First-principles data

formula & case & method & remark & E_def,surf [eV] & adsorbate deformation energy [eV] & adsorbate-slab interaction energy, excluding deformation energies [eV] & E_ads,nl (nonlocal dispersion part of the adsorption energy) [eV] \\
\hline
SiMe3(OMe) adsorbed on dried amorphous SiO2, with strained, exposed Si and 1.4 free OH per nm² & molecular adsorption, coverage 0.69 nm⁻² & r2SCAN+rVV10 & one small patch, and a learned potential made the glass; the surface is metastable, as it has a lower form & 1.05 & 0.28 & -2.86 & -0.42 \\